Simulation summary

* Cl on O's site in amorphous InGaZnO4 (cooled at 3 K/ps), at an O site originally bonded to Ga at 1.87 Å, Zn at 2.06 Å, In at 2.12 Å: HISS (remark: a learned potential made the glass; not checked against measurements; one site in one model) reaction energy of filling the O vacancy (negative if favourable) (from ½Cl2, charge 0 when empty and +1 when filled, Fermi level at the conduction band minimum) -2.36 eV, reaction energy of filling the O vacancy (negative if favourable) (from ½Cl2, charge +2 when empty and +1 when filled, Fermi level at the conduction band minimum) -3.19 eV
* pristine TiN(100), Ru atom (bonded to 4 O, and to N of the surface) of intact adsorbed RuO4, adsorbed at an areal density of 0.86/nm²: r²SCAN ΔSCF on r²SCAN+rVV10 geometries (remark: its lab check passed, but had no case like this; partly dissociated, with a bond stretched by over 18%; its calibration, in a metal, may not carry over; less sure for a transition metal in a compound) core-level Ru 3d5/2 binding energy (from the Fermi level, calibrated to one measured line) 280.48 eV
* quartz (silica) in P3$_{2}$21, no. 154, F replacing O complexed with As replacing Si (F$_{\mathrm{O}}$–As$_{\mathrm{Si}}$), charge -2, atom: Si with 3 O at 1.66 to 1.72 Å, 1 F at 1.74 Å and 1 As at 2.50 Å, 1.3 Å from the defect: r²SCAN ΔSCF (remark: such values missed their lab check; the frozen core may make Si's shifts 10 to 20% too large) core-level Si 2p binding-energy shift (relative to the perfect crystal) -2.64 eV, initial-state part of the Si 2p shift (relative to the perfect crystal) -1.80 eV, final-state (screening) part of the Si 2p shift (relative to the perfect crystal) -0.84 eV
* ferroelectric lithium niobate, Zr replacing Li (Zr$_{\mathrm{Li}}$): HSE06 hybrid DFT emission width at 300 K (hole capture at charge +2) 0.55 eV
* the reaction CF3C(O)CC(CF)O* → CC(O)CC(CF3)O* + F* on Al-terminated θ-CuAl2(001): RPBE//rev-vdW-DF2 (remark: not checked against measurements; the surface itself rearranges) reaction energy (each species adsorbed separately) -2.01 eV
* freestanding monolayer h-BN with Re substituted at the B site: r²SCAN+rVV10 (remark: such values missed their lab check) transition level above valence band (+1/0) 1.41 eV, transition level relative to the vacuum level (+1/0) -4.63 eV, transition level above valence band (0/-1) 4.57 eV, transition level relative to the vacuum level (0/-1) -1.47 eV
* amorphous In-Ga-Zn-O (In:Ga:Zn = 5:1:3), O atom (bonded to 1 Ga and 3 Zn at 1.88 to 2.04 Å), defect-free quenched configuration #2: LAK on r²SCAN geometries (remark: such values missed their lab check; a learned potential made the glass) quadrupole coupling C_Q of ¹⁷O -1.51 MHz
* N_O defect in a-In-Ga-Zn-O with a cation ratio of In:Ga:Zn = 2:1:3, O site, d(O–In) = 2.05, 2.28, 2.29 Å and d(O–Zn) = 2.16 Å in the defect-free structure: r2SCAN meta-GGA (remark: a learned potential made the glass; not checked against measurements, and a related check on crystals missed; the RPA puts such levels lower in energy; one site in one model) transition level below conduction band (+1/-1) 0.31 eV
* aqueous cleavage of the Si-O bond of Si(CH2SiH3)(OH)2-OSiH3 (a cluster model of a low-k film or a silane's monolayer) by H3PO4, plus 3 explicit H2O, etchant conc. 1 M, proceeding associatively: ωB97M-V/C-PCM//B3LYP-D4 (remark: this method missed its lab check; the change with temperature is unreliable) log10 of the Eyring rate per bond in s⁻¹ (80 °C, 1 mol/L of etchant) -2.2, log10 of the Eyring rate per bond in s⁻¹ (160 °C, 1 mol/L of etchant) -1.6
* TaP in I41md, slip by [100] on (010), between atomic planes 1.66 Å apart: RPBE on r²SCAN geometries (remark: not checked against measurements) unstable stacking fault energy (also relaxed sideways) 2290 mJ/m²
* amorphous In-Ga-Zn oxide (In:Ga:Zn = 3:1:1), O atom (bonded to 2 In and 1 Ga; 3.92 Å from the defect) at interstitial H (charge +1; as a hydroxyl; nearest metals In at 2.6 Å, In at 2.6 Å, In at 3.0 Å, Ga at 3.2 Å and In at 3.8 Å): r2SCAN meta-GGA (remark: such values missed their lab check; a learned potential made the glass) quadrupole coupling C_Q of ¹⁷O 4.28 MHz, field-gradient asymmetry η 0.13
* bare anatase-phase TiO$_{2}$ (101) substrate, surface Ti atom (bonded to 5 O, and to N of the adsorbate; 0.4 Å below the adsorbate-free surface's top heavy atom) beside the adsorbed product of the step SiMe3(NMe2) → SiMe3* + NMe2*, adsorbed at an areal density of 0.86/nm²: r²SCAN ΔSCF on r²SCAN+rVV10 geometries (remark: its lab check passed, but had no case like this; its calibration, in a metal, may not carry over; the product may have lower forms; less sure for a transition metal in a compound) core-level Ti 2p3/2 binding energy (from the vacuum level of the adsorbate-free surface, calibrated to one measured line) 462.96 eV
* SiH$_{3}$Cl on Ru(0001) bearing a (2×2) quarter layer of O at hcp sites, coverage 0.99 per nm², reacted: split into SiHCl (on O and Ru) and 2 × H (on Ru), 2 Si-H bonds opened: rev-vdW-DF2 (remark: not checked against measurements; other products may be lower) reactive adsorption energy from the gas (negative if exothermic) -2.49 eV
* HfO$_{2}$ on SiO$_{2}$/Si(001), Si atom (bonded to 1 H at 1.48 Å, 1 O at 1.66 Å and 2 Si at 2.31 to 2.33 Å; 0.6 Å into the Si from the Si/SiO2 interface at the channel's upper face) in a stack: HSE06 hybrid DFT (remark: one small model of the interface) intrinsic-atomic-orbital (IAO) charge of Si (ground state) 0.67 e
* an isolated pair of neutral B and Y atoms, lowest electronic state found, the interaction energy over the bare nuclei's repulsion: scalar-relativistic r²SCAN (remark: not checked against measurements) screening function (0.125 Å apart) 0.408, screening function (0.15 Å apart) 0.353, screening function (0.2 Å apart) 0.273, screening function (0.25 Å apart) 0.221, screening function (0.3 Å apart) 0.182, screening function (0.35 Å apart) 0.148
* N dopant at the O site of amorphous Ga-Zn-O with cation ratio Ga:Zn = 5:1, at the oxygen site whose three bonds to gallium measured 1.86, 1.89 and 1.98 Å before defect formation: r2SCAN meta-GGA (remark: a learned potential made the glass; not checked against measurements, and a related check on crystals missed; a single hole may be bound too weakly; one site in one model; may include the glass's own relaxation) effective correlation energy U 0.53 eV